Computed values

Calculations on the MnP-type nickel monogermanide(010) surface (6.9 Å film) with PBE yield a density of states within about 0.4 eV of the Fermi level of 0.521 states/eV per atom.
Calculations on neutral tellurium on the sulfur site in ordered HfS0.5SeTe0.5 (P3m1) (under +1.2% of biaxial strain in the (0001) plane (on the ordered crystal's own axes), 24-atom cell) with LAK yield a density of states within about 0.4 eV of the Fermi level of 0.115 states/eV per atom.
Calculations on a neutral hafnium monovacancy (site 3 of 3) in TiHf3NbC5 (Cm) (30-atom cell) with PBEsol yield a density of states within about 0.4 eV of the Fermi level of 0.342 states/eV per atom.
Calculations on a neutral hafnium monovacancy in ordered Hf0.5Zr0.5Fe2 (P-6m2) (36-atom cell) with r²SCAN+rVV10 yield a density of states within about 0.4 eV of the Fermi level of 0.600 states/eV per atom, a spin polarisation near the Fermi level of -17.55 %, a net spin moment of the cell of 41.51 μB and a largest spin moment on one atom of 2.398 μB.